First-principles data

Within r2SCAN+D4, As1 S2 Sb2 (No. 12) is found to have a bulk modulus of 32 GPa.
Cr8O21 (chromium oxide) (No. 1) was studied in r²SCAN, where its bulk modulus equals 28 GPa.